Within r2SCAN, intermetallic TaIr7 (P4/mmm, no. 123) is found to have an atomic volume of 14.6 Å³ per atom. MnSn2F6 (Pnnm) was studied in r²SCAN+U, where its atomic volume equals 17.3 Å³ per atom.